First-principles data

amorphous SiO2 with 4.1 Si-CH3 per nm², C atom (bonded to 3 H and O; C-O 1.43 Å; one of 2 alike) of intact adsorbed Hf(OMe)4, coverage 0.69 per nm² | HSE06 ΔSCF on r2SCAN+rVV10 geometries (remark: not checked against measurements; one small patch, and a learned potential made the glass) | C 1s XPS chemical shift from C bound to 3 H and one O in gas-phase hafnium(IV) methoxide: -0.36 eV
pristine monoclinic HfO2(-111), C atom (bonded to H and 2 C; one of 3 alike) of intact adsorbed pyridine, surface coverage 0.76 nm⁻² | r2SCAN ΔSCF on r2SCAN+rVV10 geometries (remark: not checked against measurements) | core-level C 1s binding-energy shift (relative to C bonded to H and 2 C in gaseous pyridine, 1.39 and 1.39 Å from its heavy neighbours): 0.20 eV | initial-state part of the C 1s shift (relative to C bonded to H and 2 C in gaseous pyridine, 1.39 and 1.39 Å from its heavy neighbours): 1.31 eV | final-state (screening) part of the C 1s shift (relative to C bonded to H and 2 C in gaseous pyridine, 1.39 and 1.39 Å from its heavy neighbours): -1.11 eV
pristine Ru(0001), C atom (in CH2O; bonded to 2 H and O, and to Ru of the surface) of the adsorbed product of the step OMe* → H2C=O* + H* (earlier: OMe is adsorbed alone), surface coverage 0.99 nm⁻² | PBEsol ΔSCF on r2SCAN+rVV10 geometries (remark: not checked against measurements; the product may have lower forms) | core-level C 1s binding-energy shift (relative to C bonded to 3 H and O in gaseous MeOH, after adding the adsorbate-free surface's work function): -2.91 eV
pristine Mo(110), C atom (bonded to H, O and C, and to 2 Mo of the surface) of intact adsorbed MeCHO, surface coverage 0.89 nm⁻² | PBEsol ΔSCF on r2SCAN+rVV10 geometries (remark: not checked against measurements) | core-level C 1s binding-energy shift (relative to C bonded to H, O and C in gaseous MeCHO, after adding the adsorbate-free surface's work function): -3.65 eV
p(2×2) asymmetric-dimer reconstruction of clean Si(100), C atom (in CH3; bonded to 3 H, and to Si of the surface) of reacted Pt(MeCp)Me3 (split into C8H13Pt (on Si) and CH3 (on Si)), surface coverage 0.85 nm⁻² | r2SCAN ΔSCF on r2SCAN+rVV10 geometries (remark: not checked against measurements; other products may be lower) | core-level C 1s binding-energy shift (relative to C bonded to 3 H and Pt in gaseous Pt(MeCp)Me3): -0.22 eV | initial-state part of the C 1s shift (relative to C bonded to 3 H and Pt in gaseous Pt(MeCp)Me3): 1.11 eV | final-state (screening) part of the C 1s shift (relative to C bonded to 3 H and Pt in gaseous Pt(MeCp)Me3): -1.33 eV